| formula | symmetry | system | method | calculated energy gap [eV] |
|---|---|---|---|---|
| SrAg2Zn intermetallic | R3m | (11-20)-oriented surface, 9.1 Å thin film | HSE | 0.00 |
| La3Al2Sn2 intermetallic | Immm | (010)-oriented surface, 4.6 Å thin film | GGA-PBEsol | 0.00 |